| Crystal | Symmetry | System | Method | Remark | Result |
|---|---|---|---|---|---|
| amorphous In-Ga-Zn oxide (In:Ga:Zn = 2:1:1) | - | O atom (bonded to 2 In and 2 Ga; 3.18 Å from the defect) at interstitial H (charge +1; as a hydroxyl; nearest metals In at 2.6 Å, In at 2.8 Å, Ga at 2.8 Å, In at 2.9 Å and Ga at 3.1 Å) | r2SCAN meta-GGA | not checked against measurements; a learned potential made the glass; without the cell's charged background, about 0.2 eV higher per unit of positive charge; with the core hole its sign may differ | initial-state O 1s binding-energy shift (relative to its element's mean in the defect-free film) 0.57 eV; initial-state O 1s binding-energy shift (relative to the same atom without the defect) 0.27 eV |
| one Mo atom filling a single Co vacancy 4.1 Å beneath the Al/Co-terminated (110) facet of CoAl | - | - | BEEF-vdW on rescaled rev-vdW-DF2 geometries | the same calculation in rev-vdW-DF2 missed its lab check on pure metals | substitution energy (Mo taken from solid Mo, Co returned to ferromagnetic solid Co) 2.28 eV |
| orthorhombic Hf0.5Zr0.5O2 between TiN(111) electrodes with 5.6 more O per nm² | - | O atom (bonded to 3 Ti at 2.03 to 2.64 Å and 2 Hf at 2.14 to 2.27 Å; 2.3 Å from the defect's centre; 1.5 Å into the orthorhombic Hf0.5Zr0.5O2 from the electrode's outer plane that the polarization points towards) at F on O's site (2.0 Å into the orthorhombic Hf0.5Zr0.5O2 from the electrode's outer plane that the polarization points towards) in a stack | PBEsol ΔSCF on r2SCAN geometries | atoms' shifts narrowly missed their lab check; one small model of the interface; the oxide has a head-to-head domain wall; the oxide's binding energies are probably too high | core-level O 1s binding energy (from the Fermi level, calibrated to one measured line) 531.32 eV |
| hydroxylated m-ZrO$_2$(-111), bridging OH coverage 4.5 nm⁻² | - | reaction Mo(CO)6 → MoC6O6* (in which its C bonds to the surface's O), surface cell area 1.33 nm², p = 10 Pa | transition-state theory on optB88-vdW//r2SCAN+rVV10 | r2SCAN+rVV10 missed its lab check on sticking probabilities; the product can fall back, so it assumes a further step that takes 1 s; with estimated vibrations | log10 of the net rate per site in s⁻¹, ignoring competing reactions (150 °C) -8.6; log10 of the net rate per site in s⁻¹, ignoring competing reactions (250 °C) -9.5; log10 of the net rate per site in s⁻¹, ignoring competing reactions (350 °C) -10.2; log10 of the net rate per site in s⁻¹, ignoring competing reactions (450 °C) -10.6 |
| zinc-blende GaAs | F-43m | Gd on Ga's site, neutral | HSE06 (partly with r2SCAN force constants) + T-matrix | not checked against measurements; from a small supercell, whose images affect the defect strongly | resonant phonon-scattering frequency 1.3 THz |
| Mn cluster with 4 atoms on Cu(111) | - | lowest-energy 3D or upright configuration | r2SCAN+rVV10 | - | shortest Mn-Mn distance within the cluster 2.63 Å; shortest distance to a surface Cu atom 2.46 Å; net Bader charge on the cluster 1.25 e; net Hirshfeld spin moment on the cluster 0.3 μB; adhesion energy against the free cluster frozen in this shape (positive if bound) 6.35 eV |
| an isolated pair of neutral Co and Au atoms | - | lowest electronic state found, spin-unrestricted | scalar-relativistic ωB97M-V | unlike r2SCAN's | net number of unpaired spins (1.2 Å apart) 2 |
| gas-phase dissociation TeMe(vinyl) → TeMe + C2H3 | - | - | B2GP-PLYP-D3(BJ)//ωB97X-D3(BJ) | not checked against measurements | bond dissociation energy at 0 K 2.63 eV |
| bare Co(0001) slab | - | C atom (in C2H5; bonded to 2 H and C, and to 3 Co of the surface) of reacted GaEt3 (split into C4H10Ga (on Co) and C2H5 (on Co)), 1.19 nm⁻² coverage | r2SCAN on r2SCAN+rVV10 geometries | other products may be lower | Bader charge of C (ground state) -0.41 e; Bader charge of C (with the core hole, counting its charge) -1.16 e; adsorbate's gain of Bader electrons with the core hole (which overstates the charge transfer) 0.70 |
| reaction iPr-amd* → CH3CH(CH3)NC(CH3)NC(CH3)CH3* + H* on Co/Si-terminated CoSi(100) | - | iPr-amd: N,N'-diisopropylacetamidinate | rev-vdW-DF2 | this method missed its lab check | activation barrier from the adsorbed reactant 0.89 eV |
| gas-phase reaction Si(CH3)2(N(CH3)2)2 + SiH(OSiH3)3 → SiH(CH3)2(N(CH3)2) + Si(OSiH3)3(N(CH3)2) | - | second reactant: a molecular model of a hydride; surface modeled: silica | transition-state theory with Eckart tunneling on PW6B95-D3(BJ)//ωB97X-D3(BJ) | not checked against measurements | log10 of the rate constant in cm³ molecule⁻¹ s⁻¹ (100 °C, high-pressure limit) -30.9; log10 of the rate constant in cm³ molecule⁻¹ s⁻¹ (200 °C, high-pressure limit) -28.0; log10 of the rate constant in cm³ molecule⁻¹ s⁻¹ (300 °C, high-pressure limit) -26.1; log10 of the rate constant in cm³ molecule⁻¹ s⁻¹ (400 °C, high-pressure limit) -24.8 |
| zincblende GeSi | F-43m, #216 | indium dopant on a germanium site (InGe), ordered host, defect in charge state -1, excluding free-carrier scattering | PBEsol (partly with r2SCAN force constants) + T-matrix and Boltzmann transport | the same calculation in r2SCAN missed its lab check on dopants that give free carriers; the real, disordered material conducts heat much less well | threshold defect concentration (lowering the lattice thermal conductivity at 300 K by 10%) 4.9e+18 cm⁻³; threshold defect concentration (lowering the lattice thermal conductivity at 300 K by 50%) 1.1e+20 cm⁻³ |
| bare W(110) versus amorphous Si3N4 with 4.3 NH2 and 4.3 NH per nm² | - | initial uptake of HfCl4 after the inhibitor benzotriazole (100 Pa; a layer with a one-molecule gap in each cell wherever it stays), precursor at 10 Pa | transition-state theory on optB88-vdW//r2SCAN+rVV10 (no better than guessing on published processes) | r2SCAN+rVV10 missed its lab check on sticking probabilities; first steps on ideal surfaces, not a film's selectivity; one patch of a glass that a learned potential made; the limits are for a further step that takes 1 s or no time; the slab has a lower form; this approach missed its lab check on selectivity; uptake on Si3N4 is rough; uptake on W(110) may be too high | lower limit of log10 of the uptake rate on W(110) over that on Si3N4 (150 °C) 0.0; lower limit of log10 of the uptake rate on W(110) over that on Si3N4 (250 °C) 0.3; lower limit of log10 of the uptake rate on W(110) over that on Si3N4 (350 °C) 0.9; upper limit of log10 of the uptake rate on W(110) over that on Si3N4 (150 °C) 4.5; upper limit of log10 of the uptake rate on W(110) over that on Si3N4 (250 °C) 4.3; upper limit of log10 of the uptake rate on W(110) over that on Si3N4 (350 °C) 4.3 |
| IrCl3 adsorbate on IrSi(011) with Si termination, indexed with axes b < a < c | - | - | detailed balance with unit sticking on r2SCAN+rVV10//rev-vdW-DF2 | the same calculation in rev-vdW-DF2 missed its lab check on binding energies; a bond is so stretched that an adsorbate may be little more than its pieces; some starts fell apart, so it may be short-lived | log10 of the desorption rate constant in s⁻¹ (200 °C) -34.2; log10 of the desorption rate constant in s⁻¹ (300 °C) -25.1; log10 of the desorption rate constant in s⁻¹ (400 °C) -18.8 |
| (2×2)-O_fcc/Ir(111) at θ_O = 0.25 | - | W atom (bonded to 6 F, and to O of the surface) of intact adsorbed WF6, 0.98 nm⁻² coverage | r2SCAN ΔSCF on r2SCAN+rVV10 geometries | its lab check passed, but had no case like this; partly dissociated, with a bond stretched by over 18%; its calibration, in a metal, may not carry over; a bond of the surface opens; less sure for a transition metal in a compound | core-level W 4f7/2 binding energy (from the Fermi level, calibrated to one measured line) 34.84 eV |
| surface-bound CH$_2$CHCH$_2$ on the mixed Al/Ir-terminated (110) plane of IrAl | - | in-plane cell area 1.02 nm² | rev-vdW-DF2 | - | work function (3.9 per nm²) 3.68 eV; mean Bader charge per adsorbate (3.9 per nm²) -0.35 e; work function (4.9 per nm²) 4.05 eV; mean Bader charge per adsorbate (4.9 per nm²) -0.31 e; work function (7.8 per nm²) 4.35 eV; mean Bader charge per adsorbate (7.8 per nm²) -0.26 e |